DFT results

According to B2GP-PLYP-D3(BJ)//ωB97X-D3(BJ), gaseous SiCl(OEt) (name: chloro(ethoxo)silicon) (remark: not checked against measurements) has an ionisation energy (vertical) of 9.56 eV, an adiabatic ionization potential of 8.88 eV, an EA_ad of 0.39 eV and an E(neutral) − E(anion) at the anion's equilibrium geometry of 0.85 eV.
At the CCSD(T)//ωB97X-D3(BJ) level, gaseous SnH2(OH) (name: dihydrido(hydroxo)tin) (remark: not checked against measurements) shows an ionisation energy (vertical) of 8.34 eV, an adiabatic ionization potential of 7.46 eV, a vertical EA of 1.44 eV, an EA_ad of 2.10 eV and an E(neutral) − E(anion) at the anion's equilibrium geometry of 2.70 eV.
According to ωB97M-V//ωB97X-D3(BJ), gaseous RhOF2 (name: difluorooxorhodium) (remark: not checked against measurements) has an ionisation energy (vertical) of 11.68 eV and an EA_ad of 3.28 eV.
At the PBE0-D3(BJ)//ωB97X-D3(BJ) level, gaseous TiCl3(OPh) (name: trichloro(phenoxo)titanium) (remark: not checked against measurements) shows an ionisation energy (vertical) of 8.96 eV, an adiabatic ionization potential of 8.49 eV, a vertical EA of 1.81 eV, an EA_ad of 2.47 eV and an E(neutral) − E(anion) at the anion's equilibrium geometry of 2.99 eV.
According to ωB97M-V//ωB97X-D3(BJ), gaseous MoMeF4 (name: tetrafluoro(methyl)molybdenum) (remark: not checked against measurements) has an ionisation energy (vertical) of 9.76 eV, a vertical EA of 1.95 eV, an EA_ad of 2.83 eV and an E(neutral) − E(anion) at the anion's equilibrium geometry of 3.49 eV.
According to CCSD(T)//ωB97X-D3(BJ), gaseous BH2(NEt2) (name: (diethylamino)borane) has an ionisation energy (vertical) of 9.45 eV.
According to CCSD(T)//ωB97X-D3(BJ), gaseous MgCl (name: magnesium monochloride) (remark: not checked against measurements) has an ionisation energy (vertical) of 7.77 eV, an adiabatic ionization potential of 7.70 eV, a vertical EA of 1.49 eV, an EA_ad of 1.59 eV and an E(neutral) − E(anion) at the anion's equilibrium geometry of 1.71 eV.
At the B2GP-PLYP-D3(BJ)//ωB97X-D3(BJ) level, gaseous PbMe (name: methyllead) (remark: not checked against measurements) shows an ionisation energy (vertical) of 6.74 eV, an adiabatic ionization potential of 6.73 eV, a vertical EA of 0.56 eV, an EA_ad of 0.60 eV and an E(neutral) − E(anion) at the anion's equilibrium geometry of 0.62 eV.
According to PBE0-D3(BJ)//ωB97X-D3(BJ), gaseous C2H3 (name: vinyl radical) (remark: not checked against measurements) has an ionisation energy (vertical) of 9.67 eV, a vertical EA of 0.01 eV and an E(neutral) − E(anion) at the anion's equilibrium geometry of 1.03 eV.
According to B2GP-PLYP-D3(BJ)//ωB97X-D3(BJ), gaseous Rh(CO) (name: carbonylrhodium) (remark: not checked against measurements) has an ionisation energy (vertical) of 8.08 eV, an adiabatic ionization potential of 7.97 eV, a vertical EA of 1.36 eV, an EA_ad of 1.59 eV and an E(neutral) − E(anion) at the anion's equilibrium geometry of 1.74 eV.
According to PBE0-D3(BJ)//ωB97X-D3(BJ), gaseous SbCl2(SMe) (name: dichloro(methanethiolato)antimony) (remark: not checked against measurements) has an ionisation energy (vertical) of 9.33 eV, an adiabatic ionization potential of 8.88 eV, a vertical EA of 0.45 eV, an EA_ad of 1.71 eV and an E(neutral) − E(anion) at the anion's equilibrium geometry of 2.97 eV.
According to r²SCAN-D4//ωB97X-D3(BJ), gaseous Si(allyl)F3 (name: (allyl)trifluorosilane) (remark: not checked against measurements) has an ionisation energy (vertical) of 9.83 eV and an adiabatic ionization potential of 9.25 eV.
According to r²SCAN-D4//ωB97X-D3(BJ), gaseous Au(CNMe) (name: (methyl isocyanide)gold) (remark: not checked against measurements) has an ionisation energy (vertical) of 6.71 eV, an adiabatic ionization potential of 6.56 eV, an EA_ad (anion is a loosely bound fragment complex) of 1.50 eV and an anion VDE (anion is a weakly bound complex of fragments) of 2.79 eV.
At the B2GP-PLYP-D3(BJ)//ωB97X-D3(BJ) level, gaseous Mo(PMe3) (name: (trimethylphosphine)molybdenum) (remark: not checked against measurements; a ground state's spin is unsure) shows an ionisation energy (vertical) of 4.91 eV and an adiabatic ionization potential of 4.81 eV.
According to B2GP-PLYP-D3(BJ)//ωB97X-D3(BJ), gaseous ZrBr4 (name: zirconium tetrabromide) has an ionisation energy (vertical) of 10.66 eV.
According to B2GP-PLYP-D3(BJ)//ωB97X-D3(BJ), gaseous P(vinyl) (name: vinylphosphorus) (remark: not checked against measurements) has an ionisation energy (vertical) of 9.53 eV, an AIE (cation rearranges) of 8.65 eV, an EA (adiabatic, to the rearranged anion) of 0.76 eV and a VDE of the anion after isomerisation of 1.08 eV.